β-HgS, point defect $\mathrm{Li_{Hg}}$, under the most favorable growth conditions for the defect by r²SCAN+rVV10 with HSE06 band edges => ΔH$_f$ (E$_F$ = E$_{VBM}$ + E$_g$/2) 0.55 eV
ordered GaAs$_{0.75}$P$_{0.25}$ in P$\bar{4}$3m, No. 215, vanadium-for-Ga substitution by r²SCAN with HSE06 band edges => zero-phonon line for hole capture in charge state -1 1.27 eV, Franck–Condon relaxation energy on hole trapping by the -1 charge state 0.16 eV, mean phonon energy E$_{ph}$ for capture of a hole by the -1 charge state 23 meV, Huang–Rhys factor (lower bound) for hole capture in the -1 charge state 6.8, classical barrier height E$_b$ for nonradiative h⁺ capture at q = -1 1.99 eV, emission maximum assuming radiative hole capture by a center of charge -1 1.11 eV
Ru$_3$YSi$_2$ in P6/mmm, No. 191, (11$\bar{2}$1)-oriented surface, top layer half a plane of Ru, then YRu$_2$Si$_2$ by r²SCAN => vacuum work function 4.52 eV
Zn$_3$(HPO$_4$)(SeO$_3$)$_2$·H$_2$O in P$\bar{1}$, No. 2, (1$\bar{1}$0)-oriented surface, top layer O, then half a plane of O, half a plane of Se, H, half a plane of O, ZnSe, O and O by r²SCAN => occupied surface-state energy referenced to the valence band top 0.33 eV, tensile surface stress τ averaged over in-plane directions 0.3 N/m